Computed values

## Pd3Ga2 [I4/mmm]
r2SCAN results
interband ε2 (0.5 eV): 34
interband ε2 (0.75 eV): 15
interband ε2 (1 eV): 14
interband ε2 (1.25 eV): 11
interband ε2 (1.5 eV): 8.7
interband ε2 (2 eV): 6.5